Task: estimate the DD-PBE0 on HSE06 geometries result for interstitial Ta in diamond cubic Si (Fd-3m) (charge +1, spin 1, about C3v symmetry, nucleus: Si with 4 Si at 2.33 to 2.44 Å and 1 Ta at 2.49 Å, 2.49 Å from the atom with the most spin, mean of 3 alike) (remark: the ground state is unsure; sensitive to the k-mesh; the isotropic part lacks core polarization).
Answer: Fermi-contact hyperfine coupling a for silicon-29 3.26 MHz and anisotropic HF interaction constant b for ²⁹Si (defined by A∥ = a + 2b) 0.84 MHz